Calculated properties

Compound & Space group & Method & Conduction-band effective mass [mₑ] \\
\hline
ZnSn$_{2}$HgS$_{4}$ & C2/m & r²SCAN & 0.23 \\